DFT results

Within scalar-relativistic r2SCAN, the Sc + Cr system (two neutral atoms in free space) (energetically most favorable electronic state identified) is found to have a highest occupied orbital energy (1.1 Å apart) of -3.26 eV, a highest occupied orbital energy (1.2 Å apart) of -2.56 eV, a highest occupied orbital energy (1.3 Å apart) of -2.13 eV, a highest occupied orbital energy (1.4 Å apart) of -2.97 eV, a highest occupied orbital energy (1.5 Å apart) of -3.18 eV and a highest occupied orbital energy (1.6 Å apart) of -3.46 eV.